Cd2SeTe in P-4m2 was studied in r2SCAN meta-GGA, where its conduction-band effective mass equals 0.09 m_e. Within HSE06 hybrid DFT, BiScPb2O6 in R-3 (uniaxially strained by +1.5% along [0001], zero transverse strain) is found to have a conduction-band effective mass of 0.55 m_e. Within rev-vdW-DF2, TeAsBr in C2/m is found to have a conduction-band effective mass of 0.21 m_e. SrBa3Ge2O6 in P-3m1 (biaxial ε_∥ = +2%, (10-10) plane) was studied in HSE06 hybrid DFT (remark: doubtful), where its conduction-band effective mass equals 0.91 m_e. Within BEEF-vdW, ZrTlAg3S4 in P-43m (lattice parameters set to Ag3TlTiS4 values) (remark: doubtful) is found to have a conduction-band effective mass of 0.54 m_e. ordered Mg0.875Cd0.125O in R-3m (lattice parameters set to Mg7ZnO8 values) was studied in r2SCAN meta-GGA, where its conduction-band effective mass equals 0.76 m_e. Within GGA-PBEsol, TiCaGe2O7 in C2 is found to have a conduction-band effective mass of 2.36 m_e. Within DFT-LDA, CdGeO3 in R-3c is found to have a conduction-band effective mass of 0.18 m_e. Mg5CaSe6 in C2/m (biaxial ε_∥ = -0.8%, (100) plane) was studied in GLLB-SC, where its conduction-band effective mass equals 0.39 m_e. ZnMgLi2Na2Te4 in Cm (uniaxially strained by +3.6% along [010], zero transverse strain) was studied in r²SCAN+rVV10, where its conduction-band effective mass equals 0.20 m_e. Al4GaAs4Sb in I-4m2 was studied in r2SCAN meta-GGA, where its conduction-band effective mass equals 0.16 m_e. Within r²SCAN+D3(BJ)-ATM, Cs2CdSnTeSe3 in P21 is found to have a conduction-band effective mass of 0.92 m_e. HfH2Se2 in C2/m was studied in DFT-LDA (remark: doubtful), where its conduction-band effective mass equals 0.44 m_e. Within mBEEF, Te2SeSO8 in Cm is found to have a conduction-band effective mass of 0.60 m_e. K3AsP2 in C2/c (ε_[100] = +0.8%, uniaxial) was studied in r2SCAN meta-GGA, where its conduction-band effective mass equals 1.98 m_e. Within r2SCAN meta-GGA, CaTl2Se2O8 in R-3m is found to have a conduction-band effective mass of 0.73 m_e. Within r2SCAN meta-GGA, CdAl4Sb4Se in R3m is found to have a conduction-band effective mass of 0.15 m_e. In2TeSe in P-6m2 (P-6m2 order with 0% unlike pairs) was studied in r²SCAN+D3(BJ), where its conduction-band effective mass equals 0.12 m_e. Within TASK, Ba2Si3O8 in P21 (biaxial ε_∥ = -0.75%, (001) plane) is found to have a conduction-band effective mass of 0.51 m_e. Within optB88-vdW, CsRb3P2Br10 in Pmm2 (at 1 GPa) (remark: doubtful) is found to have a conduction-band effective mass of 0.60 m_e. C20H10F8O4 in P-1 was studied in HSE06+D3(BJ), where its conduction-band effective mass equals 3.80 m_e. Within mTASK, CdLiLaAs2 in P3m1 (biaxial ε_∥ = -0.75%, (0001) plane) is found to have a conduction-band effective mass of 0.57 m_e. C3H6N10O3 in P1 (at 2 GPa) was studied in r²SCAN+rVV10 (remark: doubtful), where its conduction-band effective mass equals 4.94 m_e. Within TASK, C2Cl3N in Cmc21 (external pressure of 3 GPa) is found to have a conduction-band effective mass of 1.40 m_e.